At the HSE level, F on O's site next to a vacancy of Hf in monoclinic HfO2 in P21/c (remark: v_Hf(-4) may not be converged) shows a binding energy (positive if they attract) (Fermi level at mid-gap) of 1.89 eV and a binding energy (positive if they attract) (Fermi level at the conduction band's bottom) of 1.69 eV.